Simulation summary

We ran rev-vdW-DF2 on the band of the Si-O stretch of OH bonded to Si (mixed with the motion of the slab's own bonds; 2 modes per cell) on dried non-crystalline SiO2 with strained, surface-exposed Si and an areal density of 1.4 free OH per nm² (cell area 1.5 nm²) (remark: one small patch, and a learned potential made the glass) and found that its average interatomic distance in the bonds that stretch is 1.632 Å.

We ran r²SCAN+rVV10 on the band of the antisymmetric Ge-H stretch of GeH2 bonded to Ge (one mode per cell) at the reacting site after the step Ge2H6(g) → Ge2H5* + H* (at neighbouring atoms of two dimers in one row (bare Si and bare Si)) on clean Si(001)-2×1 (2.4 nm² cell) (remark: the product may have lower forms) and found that its average interatomic distance in the bonds that stretch is 1.526 Å and its Cartesian harmonic force constant k coupling the two atoms along their bond is 16.4 eV/Å².

We ran rev-vdW-DF2 on the band of the C-N stretch of NH bonded to C and Hf (mixed with the bend of CH bonded to two C; one mode per cell) at the reacting site after the step OH* + aniline → NHPh* + H2O on hydroxylated m-HfO2(-111) with 2.3 terminal and 2.3 bridging OH groups per nm² (cell area 1.3 nm²) (remark: the product may have lower forms) and found that its average interatomic distance in the bonds that stretch is 1.406 Å.

We ran PBEsol on the band of the Si-N stretch of NH bonded to Hf and Si (mixed with the motion of the slab's own bonds; one mode per cell) at the reacting site after the step N-H* + HfCp(NMe2)3 → N-Hf(C5H5)(NMe2)2* + HNMe2 on β-phase Si3N4 (0001) surface with areal densities of 6.0 NH2/nm² and 6.0 NH/nm² (cell area 1.5 nm²) (remark: the product may have lower forms) and found that its average interatomic distance in the bonds that stretch is 1.736 Å.

We ran r²SCAN+rVV10 on the band of the Mo-F stretch of F bonded to Mo (mixed with the bend of OH bonded to two Al; the higher in wavenumber of 2 such; one mode per cell) at the reacting site before the step O-H* + O-MoF5* → (O)2MoF4* + HF (earlier: MoF6 binds at O-H and loses F as HF) on hydroxylated α-Al2O3(0001) (15.3 bridging OH/nm²) (cell area 1.4 nm²) and found that its average interatomic distance in the bonds that stretch is 1.867 Å, its Cartesian harmonic force constant k coupling the two atoms along their bond is 20.9 eV/Å² and its participation of the named motion in the band is 66 %.

When the band of the Si-H stretch of SiH bonded to two C and Si (2 modes per cell) at the reacting site before the step CH3(g) + H* → CH4(g) (at a surface Si atom) on H-covered 3C-SiC(001)-2×1 (cell area 1.5 nm²) is calculated with rev-vdW-DF2, the average interatomic distance in the bonds that stretch is 1.497 Å.

When the band of the symmetric N-H stretch of weakly hydrogen-bonded NH2 bonded to Al (6 modes per cell) on NH2/H-terminated AlN(10-10) (one NH2 on each surface Al, one H on each surface N) (cell area 0.9 nm²) is calculated with PBEsol, the average interatomic distance in the bonds that stretch is 1.029 Å.